DFT results

Compound, Space group, Case, Theory, Result
PtPdCuGa, #99, -, r2SCAN+SOC, density of states within about 0.2 eV of the Fermi energy 0.269 states/eV per atom; avg. Fermi velocity v_F 8.659 10⁵ m/s
Hf4C2AsSe, #187, -, WC, density of states within about 0.2 eV of the Fermi energy 0.324 states/eV per atom
RuCoCuAl, #99, +1.5% [001]/[110] shear strain, MVS, density of states within about 0.2 eV of the Fermi energy 0.847 states/eV per atom; avg. Fermi velocity v_F 3.165 10⁵ m/s; electron spin polarization in an energy window around E_F -69.52 %; highest spin magnetic moment among all atomic sites 1.466 μ_B
orthorhombic Ti3Sn, -, "under biaxial strain of -4.5% in the (001) plane, other dimensions fixed", r2SCAN+D3(BJ), density of states within about 0.2 eV of the Fermi energy 0.756 states/eV per atom; strain energy E_s 77.14 meV atom⁻¹; average of the two in-plane principal stresses (tension taken as positive) -17.58 GPa